With r2SCAN+rVV10, we obtain for a rhodium-for-cobalt substitution in FeCoSi [P-62m, no. 189] (1 in 9) an electronic DOS in a window of about ±0.4 eV centered on the Fermi energy of 0.501 states/eV per atom, a spin polarization around the Fermi energy of -58.69 %, a net spin magnetic moment per cell of 27.81 Bohr magnetons and a highest spin magnetic moment among all atomic sites of 2.688 Bohr magnetons.
With PBEsol, we obtain for an oxygen-for-fluorine substitution (site 2 of 2) in LiVF6 [C2/m, no. 12] (4.17% O) a net spin magnetic moment per cell of 1 Bohr magnetons and a highest spin magnetic moment among all atomic sites of 0.783 Bohr magnetons.
With PBEsol, we obtain for Sc4PdCu2Ga [R-3m, no. 166] a K0 of 101 GPa.
With HSE06, we obtain for Ga substituting for Al in AgAlTe2 [I-42d] (1 in 8) a substitution energy E_sub of 0.4 eV.